Computed values

amorphous In-Ga-Zn oxide (In:Ga:Zn = 4:2:3), O atom (bonded to 2 In and 1 Zn at 1.93 to 2.12 Å), defect-free, quenched sample 4; HSE06 on r2SCAN geometries (remark: such values missed their lab check; a learned potential made the glass; the sign means little, as η is near 1); quadrupole coupling C_Q of ¹⁷O: 3.50 MHz
aqueous species Hf(OH)3(H2O)4⁺, pentagonal bipyramidal, singlet; B3LYP-D4/C-PCM with no outer waters; shortest bond length from Hf to hydroxide: 2.021 Å; longest bond length from Hf to hydroxide: 2.034 Å; shortest bond length from Hf to water: 2.286 Å; longest bond length from Hf to water: 2.372 Å
bare Ru(0001), tetrakis(dimethylamido)titanium adsorbed on a full inhibitor layer of acetic acid (bound by AcOH → C2H3O2* + ½ H2; 7.6 per nm²), 1.57 nm² cell, gas at 10 Pa; transition-state theory on r2SCAN+rVV10 (remark: not checked against measurements; with estimated vibrations); log10 of the equilibrium fractional coverage by the intact molecule, ignoring reactions (250 °C): -10.4
tetragonal (P42/nmc) HfO2 doped with 25 at.% Ce (cation basis), stress-free, one quasi-random Hf24Ce8O64 cell; r2SCAN+rVV10 (remark: not checked against measurements; the tetragonal cell is distorted, and is tetragonal only on average; the cell is held, and may deform if free); mean optical permittivity: 5.33